Computed values

Formula & Space group & Case & Method & Remark & Result \\
\hline
α-Al$_2$O$_3$ & #167 & N-F pair (N$_{\mathrm{O}}$–F$_{\mathrm{O}}$), charge +1, spin 1/2, about C1 symmetry, nucleus: N with 4 Al at 1.88 to 2.10 Å, part of the defect and with the most spin & r2SCAN on HSE06 geometries & - & ¹⁴N NQCC 5.89 MHz; N↑ − N↓ in the atom's Voronoi cell 0.800 electrons \\
amorphous WO3 & - & reaction W-O + H2O → W-OH + H-O of one molecule with one W-O bond, at one 1.69 Å bond picked as typical, with the attacked W bonded to 5 O, and the leaving O to 1 W & transition-state theory on r2SCAN+rVV10 & not checked against measurements; a learned potential made the glass; its cells are open ones, with large voids; the attacked bond doesn't fully break; no tunnelling or back reaction & log10 of the frequency factor in s⁻¹ at 25 °C, zero-point term included 14.8; log10 of the frequency factor in s⁻¹ at 400 °C, zero-point term included 13.7; log10 of the frequency factor in s⁻¹ at 900 °C, zero-point term included 13.4 \\
aqueous acid attack by H$_3$O⁺ on cluster-modeled ZrO$_2$ (Zr(OH)$_3$-OZr(OH)$_3$) with hydrolytic Zr-O bond rupture & - & no further explicit waters, etchant at 1 mol/L, hydrolysis & LC-ωPBE-D3(BJ)/SMD//B3LYP-D4 & this method missed its lab check; the change with temperature is unreliable; the metal has fewer neighbors than in many solids, so may react far more easily than its film; the metal may hold too few waters; with so few waters the barrier may be far off; ωB97M-V's barriers on metals are below measured ones; forms with a further bridge, which can be much lower, were left out & log₁₀(k$_{TST}$/s⁻¹) per bond (80 °C, [etchant] = 1 M) 4.2; log₁₀(k$_{TST}$/s⁻¹) per bond (160 °C, [etchant] = 1 M) 5.8 \\
an extra Rh atom in amorphous TiO2 & - & charge +2, Fermi level at mid-gap, mean over cells' lowest sites & r2SCAN+rVV10 on r2SCAN geometries & not checked against measurements; a learned potential made the glass & solution energy referenced to bulk Rh -0.13 eV; solution energy with a gas-phase Rh atom as reference -5.92 eV \\
monoclinic HfO2 & P21/c & N on O's site next to a vacancy of O, on the O site with 3 Hf neighbours at a mean 2.08 Å and the O site with 3 Hf neighbours at a mean 2.08 Å, net spin 0 μB at charge +3 and 1 μB at charge +2, in a metastable form at charge +2 & r2SCAN & one charge is never the lowest (negative U); the host also self-traps holes; such energies were too low in their lab check & vertical transition energy for radiative hole capture, initial charge state +2 1.78 eV; vertical optical transition energy for hole ionization at q = +3 4.05 eV \\
NiCp(NO) adsorbed on Ni-terminated δ-Ni2Si(100) (axes b < a < c) precovered with 22.9 Ni per nm² & - & 1.05 nm² cell & optB88-vdW//rev-vdW-DF2 & the same calculation in rev-vdW-DF2 missed its lab check on clean surfaces; an adsorbate's ring lies on the surface, and has nearly left its metal & weakening of adsorption relative to the clean surface (positive if weaker) -0.86 eV \\
bulk SiGe (F-43m) in which 3.12% of the silicon sites are occupied by vanadium (impurity density 7.3×10²⁰ cm⁻³) & - & ordered alloy, periodic array of neutral dopants, at the undoped r2SCAN lattice, no spin-orbit coupling & HSE06 on r2SCAN geometries & not checked against measurements & doping-induced valence band edge shift (aligned at the host cores) -0.028 eV; valence-band-edge spectral weight after doping 89 %; VBM weight on V 9.2 %; doping-induced conduction band edge shift (aligned at the host cores) 0.038 eV; spectral weight retained by the conduction band edge 84 %; V contribution to the conduction band minimum 8.9 % \\
reaction Ru(cymene)(chd)* + O* → Ru(cyclo[C(CH(CH3)2)CHCHC(CH2)CHCH])(chd)* + OH* on Ru(0001) precovered with 7.5 O per nm² & - & 1.59 nm² cell, chd: 1,3-cyclohexadiene, cymene: p-cymene & r2SCAN+rVV10//rev-vdW-DF2 & the same calculation in rev-vdW-DF2 missed its lab check on clean surfaces' barriers; includes a transfer of charge that depends on the cell, and is probably overstated & transition-state energy relative to the separately adsorbed reactants 1.38 eV \\